First-principles data

With DFT (r2SCAN), we obtain for Heusler GaZrNi₂ (space group Fm3̄m, #225) a unscreened plasma energy of free electrons of 4.25 eV, a lowest plasmon of 16.05 eV, a sunlight absorbed by an opaque piece of 48 %, a daylight through a 10 nm film of 29 % and a mean interband ε2 from 800 to 2500 nm of 27.
Calculations on VIn₂MgO₆ (space group P1, #1) with hybrid DFT (HSE06) yield a calculated least direct gap of 2.81 eV.
Calculations on Ru₅La₂Si₄ (space group Fmmm, #69) with DFT (r2SCAN) yield a mean Bader charge (La) of 1.59 e, a mean Bader charge (Ru) of -1.10 e and a mean Bader charge (Si) of 0.58 e.
Calculations on FeCH₃PO₃·H₂O (space group P2₁, #4) with r2SCAN+rVV10 yield a formation energy of -1.2 eV per atom.